Calculated properties

r2SCAN meta-GGA predicts that the fcc Cu(111) / Zr-terminated P6/mmm Zr4Al3(10-10) junction (stacking from bottom to top, 15:3 coincidence cell, strain ≤ 2.5%, close-packed rows rotated by 16° from one crystal to the next) (remark: an idealized interface) has an interface interlayer spacing, Cu below, Zr4Al3 above of 0.80 angstrom, a shortest interfacial Cu–Al bond length, lower Cu to upper Zr4Al3 of 2.37 angstrom and a shortest interfacial Cu–Zr bond length, lower Cu to upper Zr4Al3 of 2.76 angstrom.

LAK on r2SCAN geometries predicts that a Ga atom (bonded to 5 O; to 6 O without the defect; 3.88 Å from the defect) at interstitial H (charge -1; as a hydroxyl; nearest metals Ga at 2.4 Å, Zn at 2.7 Å, Ga at 2.9 Å, In at 3.1 Å and In at 3.2 Å) in amorphous In-Ga-Zn oxide (In:Ga:Zn = 1:3:2) (remark: such values missed their lab check; a learned potential made the glass; metals trap two of the electrons, and in HSE06 such forms are almost never as stable as charge +1; includes a lasting rearrangement of the glass) has a ⁷¹Ga quadrupolar coupling constant C_Q of 16.2 MHz.

optB88-vdW//r2SCAN+rVV10 gives a full inhibitor layer of hexanethiol (bound by HexSH + OH* → C6H13S* + H2O) on amorphous HfO2 with 6.7 OH per nm² (1.19 nm² cell, 4.2 molecules per nm²) (remark: r2SCAN+rVV10 missed its lab check on layers' densities and losses; one patch of a glass that a learned potential made; the full layer is unfavourable at 200 °C and 100 Pa) a mean energy of reaction per molecule of -0.28 eV and a reaction energy of putting back the most weakly held molecule of -0.15 eV.

rev-vdW-DF2 predicts that the CHCH2OH/Ru(0001) adsorption system has a nearest-neighbour C_ads–Ru_surf distance of 2.07 angstrom, a nearest-neighbour H_ads–Ru_surf distance of 1.99 angstrom, a nearest-neighbour O_ads–Ru_surf distance of 2.33 angstrom, a longest intra-adsorbate C-H bond length of 1.17 angstrom, a length of the C–C bond in the adsorbed state of 1.52 angstrom and a length of the C–O bond in the adsorbed state of 1.47 angstrom.